[r2SCAN] ZnSe, complex of an interstitial H atom and a Cl atom occupying a Se lattice site, charge 0 (remark: such values missed their lab check, which had only other elements): initial-state chemical shift of the Zn 2p binding energy with respect to the defect-free host, averaged over 2 atoms located 2.0 Å from the center of the defect = -0.12 eV, initial-state chemical shift of the Zn 2p binding energy with respect to the defect-free host, averaged over 2 atoms located 3.1 Å from the center of the defect = 0.09 eV, initial-state chemical shift of the Se 3d binding energy with respect to the defect-free host, averaged over 4 atoms located 3.7 Å from the center of the defect = -0.08 eV, initial-state chemical shift of the Se 3d binding energy with respect to the defect-free host, averaged over 2 atoms located 4.0 Å from the center of the defect = 0.10 eV, initial-state chemical shift of the Zn 2p binding energy with respect to the defect-free host, averaged over 2 atoms located 4.2 Å from the center of the defect = -0.07 eV, initial-state chemical shift of the Se 3d binding energy with respect to the defect-free host, averaged over 4 atoms located 4.6 Å from the center of the defect = 0.02 eV